Q: What does ωB97X-D3(BJ) give for In(CH3)3 + SiH2I2 → In(CH3)2I + SiH2ICH3 (gas-phase ligand exchange)?
A: The r(In–I) for the bond formed in the first product is 2.66 Å, the Mayer bond order of the first product's new indium–iodine bond is 0.98 and the net atomic charge of In in the first product by Hirshfeld partitioning is 0.56 e.

Q: What does PBE0-D3(BJ) give for gaseous InI?
A: The In-I bond distance, center to ligand is 2.774 Å, the intrinsic atomic orbital (IAO) charge of the central In atom is 0.31 e and the q_Bader(In), central atom is 0.58 e.